Calculated properties

Mo2PtRh [P4/mmm] / PET-MAD-S 1.6 (machine-learned potential) / lowest ω_opt(Γ) (< 0 if imaginary) 120.0 cm-1
Cd2SnO4 [Pbam], +1.2% biaxial strain in the (100) plane / PBEsol / lowest ω_opt(Γ) (< 0 if imaginary) 73.41 cm-1
PdTl2F6 [Fm-3m], uniaxial [110] strain of -2.25%, laterally clamped / PBEsol / lowest ω_opt(Γ) (< 0 if imaginary) 41.28 cm-1 / mean electronic dielectric constant ε_∞ 3.200 / long-wavelength refractive index n_∞ averaged over polarisation directions 1.789
V2W2C3 [Imm2] / PBEsol / lowest ω_opt(Γ) (< 0 if imaginary) 83.11 cm-1
YNbO4 [I41/amd], +4.5% shear strain between [100] and [001] / r2SCAN / lowest ω_opt(Γ) (< 0 if imaginary) 85.70 cm-1 / mean electronic dielectric constant ε_∞ 3.770 / long-wavelength refractive index n_∞ averaged over polarisation directions 1.942
VIr [Pmma] / HSE06 / lowest ω_opt(Γ) (< 0 if imaginary) -95.41 cm-1
AuAsS2 [Pm], in the AuPS2 lattice / SevenNet-l3i5+D3(BJ) (machine-learned potential) (remark: doubtful: it relaxed to a cell whose proportions differ from the given one's by over 8%) / lowest ω_opt(Γ) (< 0 if imaginary) 58.38 cm-1
Ti2S [P63/mmc] / MACE-MPA-0 (machine-learned potential) / lowest ω_opt(Γ) (< 0 if imaginary) 97.60 cm-1
Ca2SnTe3 [P-3m1] / optB88-vdW / lowest ω_opt(Γ) (< 0 if imaginary) 51.45 cm-1
Cd5HgS2Te4 [P3m1] / PET-OMat-S (machine-learned potential) / lowest ω_opt(Γ) (< 0 if imaginary) 17.65 cm-1
CoNiCuSn2 [P3m1], biaxially strained by +2% in the (11-20) plane, cell otherwise fixed / CHGNet 0.3.0 (machine-learned potential) / lowest ω_opt(Γ) (< 0 if imaginary) 61.21 cm-1
MgHgSn2As3P [P1], +0.75% biaxial strain in the (001) plane / PET-OMat-S (machine-learned potential) / lowest ω_opt(Γ) (< 0 if imaginary) 38.65 cm-1